Simulation summary

## LaCoPoO6 [P312]
vdW-DF2 results
remark: doubtful: it includes the strain energy of another functional's geometry
formation energy: -1.67 eV/atom